DFT results

AM05 predicts that hexagonal Ni₂Si has a N(E) within ~0.2 eV of E_F of 0.581 states/eV per atom. DFT-PBEsol predicts that TlSbPBr (space group R3m, no. 160) (+1.6% (0001) biaxial strain, out-of-plane dimension fixed) has a N(E) within ~0.2 eV of E_F of 0.115 states/eV per atom, an energy difference ΔE with respect to the unstrained lattice of 3.451 meV atom⁻¹ and an average in-plane stress (σ_xx + σ_yy)/2 (tensile > 0) of 1.265 GPa. DFT-PBEsol gives PdNi2 (space group P63/mmc) (at 5 GPa) a N(E) within ~0.2 eV of E_F of 1.960 states/eV per atom, a degree of spin polarisation around E_F of -69.61 % and a maximum spin magnetic moment on a single atom of 0.638 μ_B. DFT-PBEsol gives Rb₂AuSbI₆ (space group P4/mmm, no. 123) (remark: doubtful) a N(E) within ~0.2 eV of E_F of 0.201 states/eV per atom. PBE+D3 predicts that Au₃In₄Sn (space group P4mm, no. 99) has a N(E) within ~0.2 eV of E_F of 0.428 states/eV per atom. DFT-PBE gives Sr₂MgIrO₆ (space group Fm-3m, no. 225) (+2% biaxial strain parallel to (111)) a N(E) within ~0.2 eV of E_F of 0.705 states/eV per atom, an energy difference ΔE with respect to the unstrained lattice of 7.085 meV atom⁻¹ and an average in-plane stress (σ_xx + σ_yy)/2 (tensile > 0) of 4.583 GPa. DFT-PBEsol gives Pt₄Pd (space group C2/m, no. 12) (-0.5% biaxial strain parallel to (001)) a N(E) within ~0.2 eV of E_F of 1.812 states/eV per atom, an energy difference ΔE with respect to the unstrained lattice of 0.565 meV atom⁻¹ and an average in-plane stress (σ_xx + σ_yy)/2 (tensile > 0) of -1.402 GPa. DFT-PBE predicts that TaNb₂CO₂ (space group Cm, no. 8) has a N(E) within ~0.2 eV of E_F of 0.513 states/eV per atom.